First-principles data

When RbLi2P (R-3m) is calculated with PBEsol, the calculated smallest direct gap is 0.501 eV.
We ran DSH on alpha-tungsten trioxide (P4/ncc) (ε_[110] = -3%, uniaxial) and found that its calculated smallest direct gap is 3.186 eV. As measured, unstrained WO3 (P21/c) has a smallest direct gap of 3.5 eV (direct optical gap, photoelectrochemical).
When Cs2PdF6 (Fm-3m) is calculated with HSE06@PBE, the calculated smallest direct gap is 4.582 eV.
We ran HSE03 on KAcSeTe (R3m) and found that its calculated smallest direct gap is 2.946 eV.
When cadmoselite (cadmium selenide) (+2% uniaxial deformation along [1-100], cell otherwise fixed) is calculated with GW (G₀W₀@PBEsol), the calculated smallest direct gap is 1.145 eV. Experiment gives unstrained CdSe (hexagonal, P63mc) a band gap of 1.74 eV.
When SrGa2SiN4 (I-42m) is calculated with PBEsol, the calculated smallest direct gap is 1.486 eV.
When ordered SrS0.5Te0.5 (P4/mmm) (keeping the Ba2STe lattice) is calculated with WC, the calculated smallest direct gap is 2.160 eV.
When ordered CaLaAgSe0.5S2.5 (Cm) is calculated with DD-r²SCANH+SOC, the calculated smallest direct gap is 2.140 eV.